| formula | symmetry | system | theory | remark | result |
|---|---|---|---|---|---|
| bare Pd(111) surface | - | ordered monolayer of the carboxylic acid C11H5F17O2 (R-COOH → RCOO* + ½ H2, R = 1H,1H,2H,2H-perfluorodecyl), 3.05 molecules per square nanometre, with 1 in the computational cell | rev-vdW-DF2 | not checked against measurements; r2SCAN+rVV10's magnetism here may be an artefact | ΔE_rxn per molecule (vs uncoated surface + gas, negative if favourable) -0.92 eV; area-normalized reaction energy with respect to the uncoated substrate and the vapor (negative values favorable) -2.8 eV/nm²; work function of the bare surface 5.57 eV |
| α-quartz SiO2(0001) with a geminal silanol density of 9.7 nm⁻² | - | band of the bend of OH bonded to Hf and Si (one mode per cell) at the reacting site after the step O-H* + HfCl4 → O-HfCl3* + HCl, cell area 1.4 nm² | PBEsol | such values missed their lab check in r2SCAN+rVV10; the product may have lower forms | harmonic vibrational frequency 1173 cm⁻¹ |
| N2H4* dissociation to 2 NH2* on Ru(0001) pre-covered with 11.8 F atoms/nm² | - | surface cell area 1.02 nm² | optB88-vdW//rev-vdW-DF2 | not checked against measurements | energy change of the surface reaction, each species adsorbed on its own 0.39 eV |
| clean Ir(111) surface | - | C atom (bonded to 3 H and B, and to Ir of the surface; one of 3 alike) of intact adsorbed BMe3, at a coverage of 0.98/nm² | r²SCAN ΔSCF on r²SCAN+rVV10 geometries | not checked against measurements; at best metastable, as a reacted form is lower | core-level C 1s binding-energy shift (relative to C bonded to 3 H and B in gaseous BMe3, after adding the adsorbate-free surface's work function) -0.69 eV; initial-state part of the C 1s shift (relative to C bonded to 3 H and B in gaseous BMe3, after adding the adsorbate-free surface's work function) 2.38 eV; final-state (screening) part of the C 1s shift (relative to C bonded to 3 H and B in gaseous BMe3, after adding the adsorbate-free surface's work function) -3.07 eV |
| 3C-SiC | F-43m | interstitial H next to interstitial H, 3C polytype, charge 0, Cs symmetry, local vibrational mode: the 2nd highest of 5, mainly a stretch of Si-H | r²SCAN | - | harmonic frequency 2262 cm⁻¹; harmonic frequency with both H atoms of the defect replaced by D 1621 cm⁻¹; harmonic frequency with one ²⁸Si atom 1.47 Å from the defect's H replaced by ³⁰Si 2261 cm⁻¹ |
| aluminum nitride | - | vacancy–Li defect pair (V_N–Li_Al), spin-1/2 center with charge 0, near-Cs symmetry | PBEsol on HSE06 geometries | - | integrated spin density summed over all Al sites 0.65 electrons; integrated spin density summed over all Li sites 0.07 electrons; integrated spin density summed over all N sites 0.28 electrons |
| monoclinic hafnia | P21/c | H–Mg defect pair (H_i–Mg_Hf), M_tot = 1 μ_B at q = -2, M_tot = 0 μ_B at q = -3, metastable state at q = -2 | HSE06 | one charge is never the lowest (negative U); the pair isn't bound at some charges; one vibration describes it poorly; such barriers missed their lab check, and real ones can be far lower | classical electron-capture energy barrier from the crossing of the configuration-coordinate curves, initial charge -2 0.32 eV |
| Sn at the Σ9 (114)[1-10] symmetric tilt grain boundary in fcc Rh | - | substituting for Rh, 3.26 solute atoms per nm² | r²SCAN | - | shortest Sn–Sn interatomic distance 2.69 Å; smallest distance between an tin atom and any rhodium atom 2.76 Å; tin solute charge by Bader partitioning 0.64 e; expansion normal to the boundary relative to the clean boundary 0.17 Å |
| wurtzite GaN with Mg on 37.5% of the cation sites and Mo on 12.5% of the cation sites | - | stress-free, one quasi-random Ga24Mg18Mo6N48 cell | r²SCAN+rVV10 | - | ECN of Ga 3.7; average length of bonds to Ga 1.937 Å; ECN of Mg 3.8; average length of bonds to Mg 2.061 Å; ECN of Mo 3.8; average length of bonds to Mo 1.867 Å |
| gallium(III) nitride | - | vacancy–Mg defect pair (V_Ga–Mg_Ga), M_tot = 2 μ_B at q = 0, M_tot = 3 μ_B at q = -1, metastable state at q = 0 | r²SCAN | may be a broken-symmetry spin state; the spin is unsure; such values missed their lab check | E_rel (q = 0, from the q = -1 geometry) 0.30 eV; S (q = 0, from the q = -1 geometry) 6.9; ħΩ (charge 0, 0/-1 configuration coordinate) 30 meV; E_rel (q = -1, from the q = 0 geometry) 0.31 eV; S (q = -1, from the q = 0 geometry) 7.0; ħΩ (charge -1, 0/-1 configuration coordinate) 31 meV |
| vacancy-compensated Be-doped Pca2₁ Hf0.5Zr0.5O2, Be on 3.12% of cation sites and vacancies on 1.56% of O sites | - | (001)-oriented film at -2% epitaxial strain, biaxial, one Zr16Hf15BeO63 special quasirandom structure, uniform switching through the Pbcm phase, oxygen ions passing through the cation planes | HSE06 on r²SCAN+rVV10 geometries | - | calculated bandgap energy (at the transition state) 5.24 eV |
| interstitial O atom in the vicinity of the a-HfO2/a-In3GaZn2O8 interface | - | 1.0 Å into amorphous HfO2 from interface 1, bonded to 2 Hf + 1 O + 1 Zn at charge +2 and to 1 Hf + 1 In + 1 Zn at charge -2 | r²SCAN | one site in one model; the glass itself may hold the carrier; the same calculation in HSE06 missed its lab check | E_t − E_v (+1/0), a-In3GaZn2O8 0.20 eV |
| glassy MgSiO3 | - | one N2 molecule, bottleneck of one cell, d(center–nearest atom) = 1.22 Å in the unperturbed host, guest–host d_min = 2.15 Å for N···Mg | r²SCAN+rVV10 | a learned potential made the glass; bonds of the glass change; counted from a lower form of the glass | distance covered in the barrier-crossing hop 0.9 Å; maximum host-atom displacement between the endpoints of the migration step 1.1 Å; E_TS − E(shallower site) for that single hop at coarser settings 0.16 eV; barrier height of that single hop above the lower of its two minima, at coarser numerical settings 0.19 eV |
| aqueous cleavage of the Si-O bond of Si(OH)-O at a corner of the cage Si4O6, whose other corners bear H (a cluster model of SiO2) by water (helped by H3PO4) | - | associative pathway, 3 additional explicit waters, etchant concentration 1 mol/L | ωB97M-V/C-PCM//B3LYP-D4 | this method missed its lab check | G(reactant complex) − G(separated reactants) at 25 °C 19.0 kJ/mol; Gibbs free energy change at 25 °C from the separated reactants to transition state 1 (Si-O bond-forming step) 54.9 kJ/mol; G(adduct intermediate) − G(separated reactants) at 25 °C 52.6 kJ/mol; ΔG_TS2 (Si-O breaking + 2 H transfers, T = 25 °C, relative to the free reactants) 69.7 kJ/mol; Gibbs free energy of the product complex relative to the separated reactants at 25 °C -31.8 kJ/mol |
| gaseous Rh(PH2)Cl2 | - | - | ωB97M-V//ωB97X-D3(BJ) | - | ground-state spin degeneracy 2S+1 3 |
| alpha-aluminum oxide | R-3c | La–Ga defect pair (La_Al–Ga_Al), charge +1, spin 1/2, about C1 symmetry, nucleus: O with 3 Al at 1.87 to 2.00 Å and 1 O at 2.13 Å, with the most spin | r²SCAN on HSE06 geometries | - | ¹⁷O quadrupolar coupling constant C_Q -7.54 MHz; local spin population from Voronoi analysis 0.500 electrons |
| N5Ta4 | I4/m | Os solute, chemical potentials bounded by the elemental phases or spontaneous vacancy formation, competing compounds not considered | r²SCAN | not checked against measurements | equilibrium E_a for interstitial diffusion from the ground-state site, Ta-rich 5.70 eV; equilibrium E_a for interstitial diffusion from the ground-state site, N-rich 6.03 eV |
| non-crystalline In2O3 | - | O atom (bonded to 4 In; 3.33 Å from the defect) at an O vacancy (charge 0; the missing O was bonded to 4 In; nearest metals In at 1.7 Å, In at 2.2 Å, In at 2.3 Å, In at 2.6 Å and In at 3.8 Å) | LAK on r²SCAN geometries | such values missed their lab check; a learned potential made the glass; it may ionize in a larger cell; includes a lasting rearrangement of the glass | ¹⁷O quadrupole coupling constant (C_Q) 1.67 MHz |
| gas-phase reaction Ni(NH2)Cl + NH3 → Ni(NH2)2 + HCl | - | - | collision-limit rate theory on PW6B95-D3(BJ)//ωB97X-D3(BJ) | the same calculation in ωB97M-V missed its lab check on rates; no saddle was found, and the real rate may be far lower | log10 of the upper-bound bimolecular rate constant in cm³/(molecule·s) at 100 °C (high-pressure limit) -24.6; log10 of the upper-bound bimolecular rate constant in cm³/(molecule·s) at 200 °C (high-pressure limit) -21.4; log10 of the upper-bound bimolecular rate constant in cm³/(molecule·s) at 300 °C (high-pressure limit) -19.3; log10 of the upper-bound bimolecular rate constant in cm³/(molecule·s) at 400 °C (high-pressure limit) -17.8 |
| disilicon dinitride oxide | Cmc21 | Si-site Ge (Ge_Si), spin state with total moment 1 μB for defect charge -1 and 0 μB for defect charge -2 | HISS + one-dimensional multiphonon theory with HSE06 coupling | one charge is never the lowest (negative U); it has rearranged away from the named sites; the same atoms are lower as another defect; one vibration describes it poorly; depends on where the coupling is taken; such values missed their lab check badly, and real capture can be far faster | direct NMP electron capture cross section, 300 K, charge state -1 4e-18 cm² |
| free-standing ZrO2 slab (parent phase: monoclinic P21/c, orientation: (-111), cation layers: 6) | - | Zr-site Nd doping at mid-thickness, 2 Nd and 1 vacant O site per 44 Å² of film, uncapped | r²SCAN+rVV10 | not checked against measurements | average bond-vector change from doping in the 1-from-surface cation layer, both-face mean 0.10 Å; average bond-vector change from doping in the 2-from-surface cation layer, both-face mean 0.14 Å; average bond-vector change from doping in the 3-from-surface cation layer, both-face mean 0.46 Å |
| amorphous GaZnO_x (Ga/Zn = 2/1) | - | Zn atom (neighbours O at 1.86, 1.88 and 1.91 Å; nearest metal Ga at 3.10 Å; 2.3 Å from the defect) at an O vacancy (charge +1; the missing O was bonded to 2 Ga and 1 Zn; nearest metals Ga at 1.7 Å, Zn at 2.3 Å, Ga at 3.1 Å, Ga at 3.3 Å and Ga at 3.4 Å) | HSE06 on r²SCAN geometries | not checked against measurements; a learned potential made the glass; it may ionize in a larger cell; the isotropic part lacks core polarization; this form is never the stable one in HSE06 | isotropic value of the ⁶⁷Zn hyperfine A tensor 13.0 MHz; zinc-67 principal hyperfine parameter A of smallest magnitude 11.0 MHz; intermediate-magnitude principal component of the zinc-67 hyperfine interaction 12.0 MHz; ⁶⁷Zn HFC tensor principal value of greatest magnitude 16.1 MHz |
| AlHBr(ads) → AlH(ads) + Br(ads) on Al-terminated D023-ZrAl3(110) | - | - | RPBE//rev-vdW-DF2 | this method puts whole depositions too far uphill | energy change of the surface reaction, each species adsorbed on its own -0.03 eV |
| amorphous InZnO_x (In/Zn = 1/5) | - | In atom (bonded to 5 O at 2.06 to 2.21 Å), defect-free, melt-quenched sample 6 | HSE06 on r²SCAN geometries | such values missed their lab check, which had only other elements; a learned potential made the glass; the sign means little, as η is near 1 | ¹¹⁵In nuclear quadrupole coupling constant (C_Q) 183 MHz |